{"compound": "Mo2O6V", "space_group": "No. 136", "method": "r2SCAN+U+rVV10", "formation energy [eV per atom]": -2.19}
{"compound": "Mo3Nb6Ru", "space_group": "No. 11", "method": "r2SCAN+rVV10", "formation energy [eV per atom]": -0.17}
{"compound": "AlNi4Zr5", "space_group": "No. 83", "method": "DFT (r2SCAN)", "formation energy [eV per atom]": -0.47}
{"compound": "Ge4Ni4Zr3", "space_group": "No. 71", "method": "DFT (r2SCAN)", "formation energy [eV per atom]": -0.76}
{"compound": "Sb3Y4", "space_group": "No. 220", "method": "r2SCAN+rVV10", "formation energy [eV per atom]": -1.21}
{"compound": "BeGeN2", "space_group": "No. 33", "method": "hybrid DFT (HSE06)", "formation energy [eV per atom]": -0.69}
{"compound": "Mg4P3Rb", "space_group": "No. 123", "method": "r2SCAN+rVV10", "formation energy [eV per atom]": -0.79}
{"compound": "Al2Cu4Li3", "space_group": "No. 164", "method": "DFT (r2SCAN)", "formation energy [eV per atom]": -0.18}